DFT results

We ran HSE06 on ZnBe3Te4 (P-43m) and found that its E_f is -0.51 eV/atom.
When orthorhombic Ru2FeTa3 (Cmmm) is calculated with r2SCAN, the E_f is -0.30 eV/atom.
When cubic Ni21Hf2B6 (Fm-3m) is calculated with r2SCAN, the E_f is -0.38 eV/atom.
When Y4SbSe3 (R-3m) is calculated with r2SCAN, the E_f is -1.85 eV/atom.
When hexagonal GaNb3C2 (P63/mmc) is calculated with r2SCAN, the E_f is -0.64 eV/atom.
We ran r2SCAN+rVV10 on orthorhombic BiHg3Cs (Cmcm) and found that its E_f is -0.25 eV/atom.
We ran r2SCAN on CdTi3C2 MAX phase and found that its E_f is -0.78 eV/atom.
We ran r2SCANh on orthorhombic SrNb2O6 (strontium metaniobate) (Pnma) and found that its E_f is -3.14 eV/atom.
We ran r2SCAN on tetragonal Cu2Y (I4/mmm) and found that its E_f is -0.14 eV/atom.
We ran r2SCANh on rhombohedral MgZrO3 (magnesium zirconium trioxide) (R3c) and found that its E_f is -3.41 eV/atom.
When orthorhombic Ga9Ag2Y3 (Immm) is calculated with r2SCAN, the E_f is -0.49 eV/atom.
We ran r2SCAN+D4 on rhombohedral Bi4Te3S3 (R3m) and found that its E_f is -0.35 eV/atom.
We ran r2SCAN on Ti3ZnO (Cmcm) and found that its E_f is -1.31 eV/atom.
When double perovskite IrCaBa2O6 is calculated with r2SCAN, the E_f is -2.40 eV/atom.
When orthorhombic Y2Se5 (Cmcm) is calculated with r2SCAN+rVV10, the E_f is -1.57 eV/atom.
We ran r2SCAN on hexagonal Ni12Y2As7 (P-6) and found that its E_f is -0.55 eV/atom.